Computed values

C4SiTa2V (P3m1, #156) by GGA-PBEsol -> formation energy 0.09 eV/atom
CaAg4Sb2 (R-3m) by OFR2 -> formation energy -0.29 eV/atom
ZrTiS4 (Imma) by r²SCAN -> formation energy -1.64 eV/atom
CsNaTe (P-6m2, #187) by r²SCAN -> formation energy -1.16 eV/atom
InSc2Zr (P4/mmm, #123) by HSE -> formation energy -0.30 eV/atom
AlAuNb (P6_3/mmc, #194) by WC -> formation energy -0.32 eV/atom
CuGeSiP3 (Cm) by HSE -> formation energy -0.19 eV/atom
LaS2 (C2/m) by GGA-PBEsol -> formation energy -1.89 eV/atom; vs experiment: LaS2 (phase not stated): formation enthalpy -156.7 kcal/mol (298 K)
Al3Ca3Cd2Zn (P-62m, #189) by GGA-PBEsol -> formation energy -0.29 eV/atom
MnTi3 (Immm, #71) by PET-OMat-S (machine-learned potential) -> formation energy -0.17 eV/atom
Au3BaSi (Pm-3m, #221) by r²SCAN+D4 (remark: doubtful: it includes the strain energy of another functional's geometry) -> formation energy -0.51 eV/atom
AuCsTe2Zn (Cmme, #67) by rev-vdW-DF2 -> formation energy -0.55 eV/atom
GaLa3Zn2 (P4/mmm, #123) by r²SCAN+D3(BJ)-ATM -> formation energy -0.42 eV/atom
Ca3Ir6Lu2Y (Cmmm, #65) by PET-OMat-S (machine-learned potential) -> formation energy -0.52 eV/atom
Rh2W (Cmcm, #63) by SevenNet-0 (machine-learned potential) -> formation energy -0.34 eV/atom
BeCdPb2Bi4 (I-4) by PET-OMat-S (machine-learned potential) -> formation energy 0.22 eV/atom
ordered YSb0.2As0.8 (Immm, #71) by rev-vdW-DF2 (remark: doubtful: it includes the strain energy of another functional's geometry) -> formation energy -1.51 eV/atom
Ga5NP3As (Imm2) by HSE (remark: doubtful: it includes the strain energy of another functional's geometry) -> formation energy -0.36 eV/atom
B2BaO7P2 (R-3m, #166) by GGA-PBEsol -> formation energy -2.39 eV/atom
ordered SnS0.4Se0.2Te0.4 (C2/m, #12) by HSE (remark: doubtful: it includes the strain energy of another functional's geometry) -> formation energy -0.30 eV/atom
ordered Ga0.25Al0.25In0.5Sb0.25As0.75 (Pmm2, #25) by optB88-vdW -> formation energy -0.28 eV/atom
ordered Cd0.5Hg0.5Se0.5Te0.5 (P3m1, #156) by HSE -> formation energy -0.47 eV/atom
Fe2RhTa (I4/mmm, #139) by BEEF-vdW -> formation energy -0.15 eV/atom
ordered FeNi2Mg0.5Hg0.5N (I4/mmm, #139) by MACE-MPA-0 (machine-learned potential) -> formation energy -0.07 eV/atom